DFT results

| Formula | Space group | System | Theory | Remark | Formation enthalpy [eV per atom] | experiment |
|---|---|---|---|---|---|---|
| cubic CaTiO3 | Pm-3m | - | r2SCAN meta-GGA | - | -3.38 | CaTiO3 (β): formation enthalpy -1660.6 kJ/mol (298 K) |
| ZnO₀.₉₆₇S₀.₀₃₃ | P6₃mc | random mixed crystal | r2SCAN meta-GGA | - | -1.60 | - |
| Zr₀.₉₅₂W₀.₀₄₈S₂ | P3̄m1 | random mixed crystal | r²SCAN+rVV10 | - | -1.72 | - |
| Al3.75Fe0.25C3 | R-3m | random alloy | r2SCAN meta-GGA | - | -0.14 | - |
| GdAl₀.₇₅Sc₀.₂₅O₃ | Pnma | random mixed crystal | r2SCAN meta-GGA | - | -3.61 | - |
| Zn₀.₅Mg₀.₅TiO₃ | R3̄ | random mixed crystal | r2SCAN meta-GGA | - | -2.95 | - |
| Sr₂V₀.₇₃₃Ir₀.₂₆₇O₄ | I4/mmm | random mixed crystal | r²SCAN+U | One of its two starts of the spins gave no result, and may have been far lower, so its energies are only upper limits | -2.82 | - |
| AgAl₀.₅Ga₀.₅Se₂ | I4̄2d | random mixed crystal | r2SCAN meta-GGA | - | -0.64 | - |